crystal	system	functional	remark	segregation energy from the fifth atomic plane to a site in the topmost plane that bears an adatom (negative means favourable) [eV]	segregation energy from the fifth atomic plane to a 3-fold site in the topmost plane (negative means favourable) [eV]	energy change on moving the solute from the fifth to the third atomic layer (negative if favourable) [eV]
clean AlN(000-1)-2×2 with Al adatoms	neutral Sb atom on N's site, 1.00 nm² cell	rev-vdW-DF2//r2SCAN+rVV10	r2SCAN+rVV10 missed its lab check; includes a rearrangement of the surface	-5.84	-5.30	-2.63